First-principles data

tetragonal MnPbSeTe (space group P4mm, #99) by TM (remark: not the ground state) -> DOS within ~0.4 eV of E<sub>F</sub> 0.077 states/eV per atom, degree of spin polarisation around E<sub>F</sub> 63.68 %, maximum local spin moment 4.389 μB
Si (space group Cmmm) by GGA-PBEsol -> DOS within ~0.4 eV of E<sub>F</sub> 0.366 states/eV per atom, highest zone-center phonon frequency of the computed cell 346.4 cm⁻¹
tetragonal MgMnSi (space group P4/nmm, #129) by HSE06 hybrid DFT -> DOS within ~0.4 eV of E<sub>F</sub> 0.289 states/eV per atom, degree of spin polarisation around E<sub>F</sub> -18.65 %, maximum local spin moment 4.135 μB
Sc8CoIr (space group P-1) by vdW-DF3-opt1 -> DOS within ~0.4 eV of E<sub>F</sub> 1.144 states/eV per atom, energy of mixing ΔE<sub>mix</sub> (reference states: Sc<sub>4</sub>Co and Sc<sub>4</sub>Ir, both in space group I4/m) -0.178 meV/atom